Crystal  Space group  Case  Functional  Remark  a_iso(⁹¹Zr) [MHz]
monoclinic hafnium dioxide  P21/c, #14  substitutional Ti impurity at the Hf site next to a substitutional Zr impurity at the Hf site (Ti_Hf–Zr_Hf), charge +1, spin 1/2, about C1 symmetry, nucleus: Zr with 7 O at 2.03 to 2.24 Å, part of the defect, 2.24 Å from the atom with the most spin  HSE  hardly checked against measurements for such a metal; the isotropic part is numerically unsure by about 3 MHz; the isotropic part lacks core polarization  8.06